Calculated properties

## RbBaHf6N9 [Imm2, No. 44]
r2SCAN results
net moment: 0.00 μB per atom

## Hf5Ge3B [P6_3/mcm, No. 193]
r2SCAN results
net moment: 0.00 μB per atom

## 2H-SiC
r2SCAN results
net moment: 0.00 μB per atom

## Mo3O8 [Cmmm, No. 65]
HSE06 results
net moment: 0.00 μB per atom

## Mn3Pd6Sn [C2/m]
r2SCAN results
net moment: 0.01 μB per atom

## Ti3B4C2 [R-3m]
r2SCAN results
net moment: 0.00 μB per atom

## CsNaLi6Si8O20 [C2/m, No. 12]
r²SCAN+rVV10 results
net moment: 0.00 μB per atom

## MgTa10O26 [Pc]
r2SCAN results
net moment: 0.00 μB per atom

## Y4GaSe3 [Pm-3m, No. 221]
r2SCAN results
net moment: 0.00 μB per atom

## luzonite Cu3AsS4
HSEsol results
net moment: 0.00 μB per atom

## Na5In2Ga3O10 [C2/m]
r2SCAN results
net moment: 0.00 μB per atom

## L12-ordered Cu3Ag
r2SCAN results
net moment: 0.00 μB per atom

## TiSi2N4 [P-3m1, No. 164]
r²SCAN+rVV10 results
net moment: 0.00 μB per atom

## PdInTe2 [P-3m1, No. 164]
r²SCAN+rVV10 results
net moment: 0.00 μB per atom

## Co3AsO8 [C2/m, No. 12]
r²SCAN+U results
net moment: 0.00 μB per atom

## ScCrO4 [I4_1/amd, No. 141]
HSE06 results
net moment: 0.17 μB per atom

## Ni3SnGe2 [P6/mmm, No. 191]
LDA results
net moment: 0.00 μB per atom

## CaSc2Te4 [P2/m, No. 10]
r²SCAN+rVV10 results
net moment: 0.00 μB per atom

## CuSbF6 [Ia-3, No. 206]
r2SCAN results
net moment: 0.00 μB per atom

## CeY11Co35GaB24 [Cm, No. 8]
r2SCAN results
remark: the magnetic order is undecided
net moment: 0.05 μB per atom

## Ni2O3 [R-3]
r²SCANh results
net moment: 0.00 μB per atom

## Pd3Te2 [Cmcm, No. 63]
PBEsol results
net moment: 0.00 μB per atom

## Zn2SiO4-IV
r2SCAN results
net moment: 0.00 μB per atom

## VSi2 [Cmcm, No. 63]
PBEsol results
net moment: 0.00 μB per atom